{"compound": "Ti2Pd9Cu", "space_group": "P4/mmm", "method": "DFT-r2SCAN", "width of hyperbolic range [eV]": 0.00, "mean interband ε2 from 800 to 2500 nm": 36}
{"compound": "Cu3 Ge2 Sc1", "space_group": "C2/m", "method": "DFT-r2SCAN", "width of hyperbolic range [eV]": 0.00, "mean interband ε2 from 800 to 2500 nm": 33}